Calculated properties

Calculations on trigonal InGa2N3 (P3m1) with PBEsol yield a Debye temperature Θ_D from the average sound velocity of 499.0 K.
Calculations on tetragonal Ga3PAs2 (I-4m2) with PBE yield a Debye temperature Θ_D from the average sound velocity of 350.4 K.
Calculations on rhombohedral Mg5Zn2O7 (R-3m) with PBEsol yield a Debye temperature Θ_D from the average sound velocity of 734.6 K.
Calculations on Hg2TeS (R-3m) with PBE yield a Debye temperature Θ_D from the average sound velocity of 136.9 K.
Calculations on orthorhombic InB2Sb3 (Imm2) with PET-MAD-S 1.6 (machine-learned potential) yield a Debye temperature Θ_D from the average sound velocity of 319.7 K.
With LAK, we obtain for face-centered cubic nickel a Debye temperature Θ_D from the average sound velocity of 520.6 K. Experiment gives it a Debye temperature of 375 K (coarse-grained).
Calculations on ScInN2 (R-3m) with PBE yield a Debye temperature Θ_D from the average sound velocity of 570.0 K.
With PBE, we obtain for trigonal CdHgZn2S4 (P3m1) a Debye temperature Θ_D from the average sound velocity of 243.9 K.
With PBEsol, we obtain for wurtzite gallium monophosphide a Debye temperature Θ_D from the average sound velocity of 430.8 K. In the lab, GaP (zincblende, F-43m) shows a Debye temperature of 460 K (0 K).
Calculations on anatase titanium(IV) oxide (I41/amd) with MACE-MPA-0+D3(BJ) (machine-learned potential) yield a Debye temperature Θ_D from the average sound velocity of 560.8 K. Experimentally, TiO2 (rutile, P42/mnm) has a Debye temperature of 781 K (from elastic constants, averaged acoustic velocities).
Calculations on trigonal strontium cerium oxide (P3m1) with r2SCAN yield a Debye temperature Θ_D from the average sound velocity of 318.4 K.
With PET-MAD-S 1.6 (machine-learned potential), we obtain for monoclinic In2GaAl2N5 (Cm) a Debye temperature Θ_D from the average sound velocity of 582.0 K.